DFT results

Compound; Symmetry; Functional; Surface formation energy [J/m^2]
Hf1 O6 Zr2(120); Pbca; r²SCAN; 1.62